Compound, Case, Method, Remark, "Lowest segregation energy E_seg,min with respect to the most stable solute site in bulk Cu (negative if bound) [eV]"
B at the Σ9 (221)[1-10] symmetric tilt grain boundary in fcc Cu, 1.3 solute atoms per nm², RPBE, the same calculation in r2SCAN missed its lab check, -1.06